r2SCAN+rVV10 run on freestanding (100)-oriented antipolar Pbca ZrO₂ thin film with a thickness of 2 cation layers, 10.1 x 5.3 x 5.1 Å reference cell for hkl, uncovered surfaces (remark: not checked against measurements) finished: surface energy (mean of both faces) = 1.95 J/m², energy relative to the bulk monoclinic (P21/c) phase = 1647.9 meV per cation, energy of the crystal that it was cut from relative to the bulk monoclinic (P21/c) phase = 21.0 meV per cation, magnitude of the difference between its faces' vacuum levels = 0.00 eV
r2SCAN+rVV10 run on free-standing HfO₂ slab (parent phase: monoclinic P21/c, orientation: (111), cation layers: 8), lattice relaxed parallel to the surface, original as-cut areas, both faces bare (remark: not checked against measurements) finished: surface energy (mean of both faces) = 1.69 J/m², energy relative to the bulk monoclinic (P21/c) phase = 320.8 meV per cation, magnitude of the difference between its faces' vacuum levels = 0.00 eV
RPBE//rev-vdW-DF2 run on (101̄2) Al₃Ni₂ surface (P3̄m1), outer planes as cut: AlNi/AlNi/Al/AlNi at depths of 0.0/0.5/1.3/2.0 Å, axes: 4.0 × 4.0 × 4.9 Å (remark: not checked against measurements) finished: surface energy (at mid-range chemical potentials) = 2.29 J/m²
LDA on rescaled PBEsol geometries run on (335) Ir surface (Fm3̄m), miscut from (111), without reconstruction (remark: not checked against measurements) finished: surface energy = 3.21 J/m²
r2SCAN on r2SCAN+rVV10 geometries run on 6-cation-layer α-Al₂O₃(0001) slab (corundum, R3̄c) in vacuum, 4.8 x 4.8 x 13.0 Å reference cell for hkl, uncovered surfaces (remark: not checked against measurements) finished: surface energy (mean of both faces) = 1.92 J/m², energy relative to the bulk α (corundum, R-3c) phase = 390.0 meV per cation, magnitude of the difference between its faces' vacuum levels = 0.01 eV
r2SCAN on r2SCAN+rVV10 geometries run on a free-standing (100) film of 12 cation layers cut from polar orthorhombic (Pca21) Hf0.5Zr0.5O2, polar axis c, Hf and Zr in alternate planes, bare (remark: not checked against measurements) finished: surface energy (mean of both faces) = 1.61 J/m², energy relative to the bulk monoclinic (P21/c) phase = 268.0 meV per cation, energy of the crystal that it was cut from relative to the bulk monoclinic (P21/c) phase = 54.6 meV per cation, vacuum level at the polarization's positive face minus that at its negative face = -0.46 eV
optB88-vdW//rev-vdW-DF2 run on VSi2 (P6222), (10-12) surface, outer planes as cut: V/VSi/Si/Si2 at depths of 0.0/0.4/0.8/1.2 Å (remark: not checked against measurements) finished: surface energy (at mid-range chemical potentials) = 2.69 J/m²
r2SCAN+rVV10 run on (110)-cut slab of B1-MgO (Fm-3m) with 10 cationic layers and vacuum on both sides, 2×2 surface supercell (50 Å²), each surface carrying 2 substitutional NH on O sites (remark: not checked against measurements) finished: surface energy (mean of both faces, relative to the crystal and free NH3 and H2O at 0 K) = 3.54 J/m², energy relative to the bulk rock salt (Fm-3m) phase and free NH3 and H2O at 0 K = 547.9 meV per cation, energy change from the bare film (per O replaced by NH, taking up NH3 and giving off H2O, negative if favorable) = 1.295 eV
r2SCAN+rVV10//rev-vdW-DF2 run on (110) AlPd surface (P2₁3), outer planes as cut: Al/AlPd/Pd/Pd at depths of 0.0/0.7/1.4/1.7 Å (remark: not checked against measurements) finished: surface energy = 2.10 J/m²
r2SCAN+rVV10 run on self-supporting (110)-cut sheet of tetragonal anatase (I41/amd) TiO₂ made up of 18 layers of cations, bare surfaces (remark: not checked against measurements) finished: surface energy (mean of both faces) = 1.52 J/m², magnitude of the difference between its faces' vacuum levels = 0.00 eV
r2SCAN on r2SCAN+rVV10 geometries run on unsupported (101) slab of rutile SnO₂ (space group P42/mnm) containing 6 cation layers, NH₃ uptake: 1 per 27 Å² per face (remark: not checked against measurements) finished: surface energy (mean of both faces, relative to the crystal and free NH3 at 0 K) = 0.72 J/m², energy relative to the bulk rutile (P42/mnm) phase and free NH3 at 0 K = 203.7 meV per cation, energy change from the bare film (per NH3 taken up, negative if favorable) = -1.702 eV
r2SCAN+rVV10 run on β-Ga₂O₃ film (C2/m phase, (100) orientation, free-standing, 6 cation layers), Miller indices refer to a 12.2 × 3.0 × 5.8 Å cell, 2×1 supercell, clean surfaces (remark: not checked against measurements) finished: surface energy (mean of both faces) = 0.89 J/m², energy relative to the bulk β (C2/m) phase = 163.7 meV per cation, magnitude of the difference between its faces' vacuum levels = 0.00 eV